Computed values

| Compound | Symmetry | Case | Theory | Remark | Result |
|---|---|---|---|---|---|
| PdNi₆Sn₄ | P3m1, no. 156 | - | RPA@r²SCAN | doubtful: it includes the strain energy of another functional's geometry | formation enthalpy -0.2 eV per atom |
| Ni₅GeSi | P4/mmm, no. 123 | +1% biaxial strain in the (110) plane | PET-OMat-S (machine-learned potential) | - | volume per atom 12 Å³/atom |
| cadmium germanium nitride | I4̄2d, no. 122 | - | DFT (r2SCAN) | - | ρ_calc 6.734 g/cm³; average nearest-neighbor distance ⟨dNN⟩ 1.967 Å; a-axis length 4.933 Å; length of lattice vector c 8.638 Å; average N-site bond length (4 nearest neighbors) 2.069 Å |
| BaFeO2H | P4/mmm | - | DFT-PBEsol | - | vt (polycrystal) 3.582 km/s; elastic-constant Debye temperature TD 522.7 K |